| Formula | Space group | Case | Theory | Remark | Lowest principal value of the elastic dipole tensor for q = +2, E_F = E_VBM (positive = expansive) [eV] | Median eigenvalue of P_ij for q = +2 and E_F = E_v (positive = lattice expansion) [eV] | Largest principal value of the elastic dipole tensor in charge state +2 with the Fermi level at the VBM (positive for lattice expansion) [eV] |
|---|---|---|---|---|---|---|---|
| monoclinic HfO2 | P21/c | Ca on Hf's site next to N on O's site, in its lowest form at each charge | HSE06 hybrid DFT | the supercell may bias an open shell's anisotropy; not checked against measurements | 8.2 | 17.8 | 18.6 |